{"compound": "ordered Cd₀.₂₅Zn₀.₇₅O", "space_group": "Amm2", "method": "PW91", "electron band mass [m_0]": 0.11}
{"compound": "GeC", "space_group": "R-3m", "system": "at 1.5 GPa", "method": "PBE+D3(BJ)", "electron band mass [m_0]": 0.26}
{"compound": "sinoite (disilicon dinitride oxide)", "method": "PBEsol", "electron band mass [m_0]": 0.63}
{"compound": "germanium difluoride (GeF₂)", "space_group": "Pnma", "system": "+1.5% biaxial strain parallel to (001)", "method": "PBE+D3(BJ)", "electron band mass [m_0]": 1.05}
{"compound": "ZrZnCu₂S₄", "space_group": "I4̄", "method": "revPBE", "electron band mass [m_0]": 0.66}
{"compound": "γ-Ge3N4", "space_group": "Fd-3m", "method": "GLLB-SC", "electron band mass [m_0]": 0.18}
{"compound": "SnHfPb₂O₆", "space_group": "P4/mmm", "method": "PBE", "electron band mass [m_0]": 0.29}
{"compound": "MoZrO₅", "space_group": "Pm", "system": "+0.5% biaxial strain parallel to (010)", "method": "revPBE", "remark": "doubtful: the k-points may have missed a band edge, or a crossing of bands", "electron band mass [m_0]": 0.78}
{"compound": "Sn₃PbBa₂O₉", "space_group": "P4/mmm", "system": "2.5 GPa", "method": "PBE", "electron band mass [m_0]": 0.20}
{"compound": "ordered MoSe₁.₅Te₀.₅", "space_group": "P3m1", "system": "+1.2% biaxial strain parallel to (0001)", "method": "PBE+D3(BJ)", "remark": "doubtful", "electron band mass [m_0]": 0.57}
{"compound": "ordered LaGa₀.₅Al₀.₅O₃", "space_group": "P4/mmm", "system": "2.5 GPa", "method": "PBEsol", "electron band mass [m_0]": 0.52}
{"compound": "ordered SnS₀.₅Se₁.₅", "space_group": "P3̄m1", "system": "+1% biaxial strain parallel to (0001)", "method": "LDA", "electron band mass [m_0]": 0.32}
{"compound": "HfSSe", "system": "sheet, +1.5% biaxial strain in its plane", "method": "PBE", "electron band mass [m_0]": 0.42}
{"compound": "ScGaBN3", "space_group": "P-3m1", "method": "r2SCAN", "electron band mass [m_0]": 0.92}
{"compound": "GaTe", "system": "sheet, +1.6% biaxial strain in its plane", "method": "LDA", "electron band mass [m_0]": 0.26}
{"compound": "LaYAl2O6", "space_group": "R32", "system": "+3.6% uniaxial strain along [11-20], other dimensions held", "method": "vdW-DF-cx", "remark": "doubtful: the cells may differ in a second way, such as a distortion that only some of them made, so their differences needn't come from the stated change", "electron band mass [m_0]": 1.20}
{"compound": "AlInO₃", "space_group": "R3̄c", "method": "PBEsol", "electron band mass [m_0]": 0.28}
{"compound": "ScYSi₂O₇", "space_group": "C2", "method": "PBEsol", "electron band mass [m_0]": 1.82}
{"compound": "Sb₂WO₆", "space_group": "Aea2", "system": "+2% biaxial strain parallel to (010)", "method": "PBEsol", "remark": "doubtful", "electron band mass [m_0]": 1.98}
{"compound": "LiO₄I", "space_group": "I4₁/a", "method": "PBEsol+D3", "electron band mass [m_0]": 0.43}
{"compound": "ZrSSe", "system": "isolated sheet", "method": "GLLB-SC", "electron band mass [m_0]": 0.50}
{"compound": "InHF₂", "space_group": "P4/mmm", "system": "-0.8% biaxial strain parallel to (001)", "method": "PBEsol", "electron band mass [m_0]": 0.28}
{"compound": "Ge2As2Te5", "space_group": "P-3m1", "system": "at 1 GPa", "method": "PBE", "remark": "doubtful: the gap is so narrow that the bands may be inverted", "electron band mass [m_0]": 0.08}
{"compound": "ordered Ba₀.₅Ca₀.₅TiO₃", "space_group": "Fm3̄m", "method": "PBEsol+U", "electron band mass [m_0]": 0.68}
{"compound": "CdAu₄Cs₂S₄", "space_group": "Ibam", "method": "PBE+D3", "electron band mass [m_0]": 0.48}
{"compound": "ordered Sn₀.₅Si₀.₅O₂", "space_group": "C2", "method": "LDA", "electron band mass [m_0]": 0.71}
{"compound": "ordered Ti₀.₅Zr₀.₅O₂", "space_group": "R3̄m", "method": "LAK", "remark": "doubtful", "electron band mass [m_0]": 2.40}
{"compound": "bismuth titanate (Bi₄Ti₃O₁₂)", "space_group": "C2/m", "method": "PBE", "electron band mass [m_0]": 0.63}
{"compound": "Mg6S5Se", "space_group": "P3m1", "method": "PBE", "electron band mass [m_0]": 0.25}
{"compound": "HfSnGeSi3N8", "space_group": "Pm", "system": "at 6 GPa", "method": "LAK", "electron band mass [m_0]": 0.46}
{"compound": "Mg4GeSiO8", "space_group": "P3m1", "system": "+0.8% uniaxial strain along [0001]", "method": "GLLB-SC", "remark": "doubtful: the differences between the cells may be largely numerical noise or rounding", "electron band mass [m_0]": 0.51}
{"compound": "PbMgO₂", "space_group": "Amm2", "system": "-1% biaxial strain parallel to (010)", "method": "PBEsol", "electron band mass [m_0]": 0.40}